Computed values

Within r2SCAN ΔSCF on r2SCAN+rVV10 geometries, a surface O atom (bonded to 3 Mg, and to Si of the adsorbate; 0.2 Å above the adsorbate-free surface's top heavy atom) beside the adsorbed product of the step O-H* + SiMe3(NMe2) → O-SiMe3* + HNMe2 on hydroxylated MgO(111), with 13.1 bridging OH per nm² (coverage 1.09 per nm²) (remark: its lab check passed, but had no case like this; the product may have lower forms) is found to have a core-level O 1s binding energy (from the vacuum level of the adsorbate-free surface, calibrated to one measured line) of 533.70 eV, a core-level O 1s binding-energy shift (relative to the substrate's own line) of 1.47 eV, an initial-state part of the O 1s shift (relative to the substrate's own line) of 1.31 eV and a final-state (screening) part of the O 1s shift (relative to the substrate's own line) of 0.16 eV.
gaseous GaBr3(NCMe) (name: (acetonitrile)tribromogallium) was studied in ωB97M-V//ωB97X-D3(BJ), where its Br 4p share of the extra electron's orbital in the fragmented anion equals 39 %, its Ga 4s share of the extra electron's orbital in the fragmented anion equals 34 %, its Ga 4p share of the extra electron's orbital in the fragmented anion equals 21 %, its share of the extra electron's orbital in the fragmented anion that lies outside the free atoms' occupied shells equals 6 % and its root-mean-square radius of the extra electron's orbital in the fragmented anion equals 2.2 Å.
An In atom (bonded to 5 O; 2.87 Å from the defect) at an O vacancy (charge +2; the missing O was bonded to 3 In and 1 Zn; nearest metals Zn at 2.1 Å, In at 2.2 Å, In at 2.8 Å, In at 2.9 Å and Ga at 3.1 Å) in amorphous In-Ga-Zn oxide (In:Ga:Zn = 2:1:1) was studied in DFT (r2SCAN) (remark: not checked against measurements; a learned potential made the glass; includes a lasting rearrangement of the glass; without the cell's charged background, about 0.2 eV higher per unit of positive charge; with the core hole its sign may differ), where its initial-state In 1s binding-energy shift (relative to its element's mean in the defect-free film) equals 0.30 eV and its initial-state In 1s binding-energy shift (relative to the same atom without the defect) equals 0.15 eV.
Within PBE0-D3(BJ)//ωB97X-D3(BJ), gaseous FeI2(CO)3 (name: tricarbonyldiiodoiron) (remark: not checked against measurements; a ground state's spin is unsure; probably a little low, as the bonds to iodine come out too short) is found to have a vertical electron affinity of 2.60 eV.
The reaction O-H* + RuCpEt(CO)2 → O-Ru(C5H5)(CO)2* + C2H6 (RuCpEt(CO)2 = dicarbonyl(cyclopentadienyl)(ethyl)ruthenium) on amorphous HfO₂ surface bearing 6.7 OH groups per nm² (surface cell area 1.19 nm², p = 10 Pa) was studied in transition-state theory on r2SCAN+rVV10 (remark: this method missed its lab check on sticking probabilities; one patch of a glass that a learned potential made; with estimated vibrations), where its log10 of the net rate per site in s⁻¹, ignoring competing reactions (150 °C) equals -9.9, its log10 of the net rate per site in s⁻¹, ignoring competing reactions (250 °C) equals -8.4, its log10 of the net rate per site in s⁻¹, ignoring competing reactions (350 °C) equals -7.3 and its log10 of the net rate per site in s⁻¹, ignoring competing reactions (450 °C) equals -6.5.
w-AlN:Sc with Sc at 16.7% of cation sites (fully relaxed, one Al₄₀Sc₈N₄₈ SQS, uniform switching through the layered hexagonal (P6_3/mmc) structure) was studied in DFT-PBEsol, where its spontaneous polarization (half the charge switched along c) equals 122.3 μC/cm².
Within r2SCAN + defect scattering theory, Mn_Ag in cubic Ag (Fm-3m) (remark: the functionals differ widely) is found to have a residual resistivity in the dilute limit of 1.85 μΩ cm per at.%.
Within ωB97M(2)//PBE0-D3(BJ), the gas-phase reaction Ta(NtBu)(NEt2)3 + HF → Ta(NtBu)F(NEt2)2 + HNEt2 (remark: not checked against measurements; the reactants first form a complex; the barrier from the reactants' complex may be much higher) is found to have an activation enthalpy at 298 K (one step, from separated reactants) of -32.9 kJ/mol.
Within hybrid DFT (HSE06), Pt_Si in 4H-SiC (h configuration on the Si sublattice, M(q = +1) = 1 μ_B, M(q = 0) = 2 μ_B) (remark: the spin is unsure) is found to have a mass-weighted displacement ΔQ between the charge states (+1/0) of 0.82 amu^½ Å and a largest displacement of an atom between the charge states (+1/0) of 0.08 Å.
Within r2SCAN+rVV10, the reaction Si-O + HCl → Si-Cl + H-O of one molecule with one Si-O bond in organosilicate glass (SiCOH) with CH3/Si = 1 (Si₂₂C₂₂O₃₃H₆₆ model) (one representative site, d(Si–O) = 1.63 Å, ∠Si–O–Si = 145°, attacked Si bound to 3 O + 1 C, leaving O to 2 Si) (remark: this method missed its lab check on reaction energies; the glass is a bond-switching model) is found to have a free energy of reaction (each gas at 1 bar, 25 °C) of 0.64 eV, a free energy of reaction (each gas at 1 bar, 400 °C) of 1.19 eV and a free energy of reaction (each gas at 1 bar, 900 °C) of 1.89 eV.
Within r2SCAN+rVV10//rev-vdW-DF2, the orthorhombic NiSi(111) surface (Pnma) (outer planes as cut: Ni/Si/Ni/Ni at depths of 0.0/0.2/1.0/1.2 Å, axes: 5.2 × 3.4 × 5.6 Å) (remark: not checked against measurements; the surface reconstructs far from this termination) is found to have a work function of 4.81 eV. When NiSi (Pnma) is measured, the work function is 4.82 eV.
Within r2SCAN-D4//ωB97X-D3(BJ), gaseous HfCl4(NMe3) (name: tetrachloro(trimethylamine)hafnium) (remark: not checked against measurements) is found to have a vertical ionization energy of 9.89 eV, an adiabatic ionization energy (the cation is in loosely held pieces) of 8.18 eV, a vertical electron affinity of 0.37 eV, an adiabatic electron affinity of 0.62 eV and an anion vertical detachment energy of 1.40 eV.